| Crystal | Space group | System | Method | Remark | Result | experiment |
|---|---|---|---|---|---|---|
| Zn2SiGeN4 | Pc, no. 7 | - | PET-MAD-S 1.6 (machine-learned potential) | - | bulk modulus B 190 GPa | - |
| Sc3TiN4 | Pm-3m, no. 221 | - | PET-OMat-S (machine-learned potential) | - | vt (polycrystal) 6.035 km s⁻¹; Debye characteristic temperature from elastic data 891.2 K | - |
| zirconium nitride (ZrN) | P6_3/mmc, no. 194 | (10-10) surface plane, 5.5 Å film | PBE | - | WF 2.67 eV | ZrN (Fm-3m): work function 3.9 eV |
| rubidium hexachloroplumbate (Rb2PbCl6) | Fm-3m, no. 225 | neutral H interstitial defect, 36-atom cell, from the pure elements | LDA | doubtful: it includes the strain energy of another functional's geometry | formation enthalpy 1.74 eV | - |
| Fe8CoNi7 | P2/m | - | PBE | doubtful: it includes the strain energy of another functional's geometry | heat of formation -0.05 eV per atom | - |
| ordered In0.5Ga0.5S | R3m, no. 160 | - | LDA (VWN) | - | hole effective mass mh* harmonically averaged over directions 0.238 m_e | - |
| ordered Ge1.5Si1.5N4 | C2, no. 5 | substitutional Sb on the Ge site (site 2 of 2), 1 in 6 | LDA | - | unit-cell parameter a 9.387 Å; lattice parameter b 6.713 Å; unit-cell edge length c 6.535 Å; average of the 4 shortest interatomic distances from the doping site 2.053 Å; atomic volume change ΔΩ/Ω0 3.439 % | - |
| ordered InSe0.5S0.5 | P-3m1, no. 164 | - | revPBE+D3(BJ) | without LO-TO splitting | ω_max(Γ) 279 cm^-1 | - |